Calculated properties

crystal & system & method & remark & result \\
\hline
one added water molecule (whole or as two hydroxyls) in amorphous In-Ga-Zn oxide (In:Ga:Zn = 3:1:1) & at a site beside a void where it rests at charge 0 as two hydroxyls, with O bonded to Zn at 2.05 Å, In at 2.10 Å, In at 2.53 Å, and O bonded to In at 2.19 Å, In at 2.22 Å, In at 2.33 Å, Fermi level at the conduction band minimum, against water vapour & DD-PBE0 & a learned potential made the glass; not checked against measurements, and a related check on crystals missed; without dispersion; one site in one model & formation energy (charge 0) -0.73 eV \\
amorphous SiO$_{2}$ with a methylated surface, used as a model of SiOCH, having 2.8 Si-CH$_{3}$ and 1.4 OH per square nanometer & 1,2,4-triazole adsorbed, in-plane cell area 1.45 nm² & transition-state theory on optB88-vdW//r²SCAN+rVV10 & not checked against measurements; one patch of a glass that a learned potential made; the slab may have a lower form & Arrhenius activation energy of molecular desorption (250 °C) 1.01 eV; log10 of the rate constant of molecular desorption in s⁻¹ (150 °C) 5.2; log10 of the rate constant of molecular desorption in s⁻¹ (250 °C) 7.5; log10 of the rate constant of molecular desorption in s⁻¹ (350 °C) 9.1; log10 of the rate constant of molecular desorption in s⁻¹ (450 °C) 10.2 \\
Mo(NMe2)4 adsorbed on amorphous HfO2 with 6.7 OH per nm² & molecularly adsorbed at 0.84 per nm² & r²SCAN+rVV10 & a lower magnetic state wasn't used; one small patch, and a learned potential made the glass; at best metastable, as a reacted form is lower in r2SCAN+rVV10 & deformation energy of the surface 1.40 eV; deformation energy of the adsorbate 2.14 eV; interaction energy of the deformed adsorbate and surface -5.00 eV; nonlocal dispersion term of the adsorption energy -1.04 eV \\
gas-phase reaction Mo(CH2CHCH2)Cp(CO)2 → MoCp(CO)2 + CH2CHCH2 & - & optB88-vdW//PBE0-D3(BJ) & not checked against measurements; a ground state's spin is unsure & reaction enthalpy at 298 K 324.2 kJ/mol \\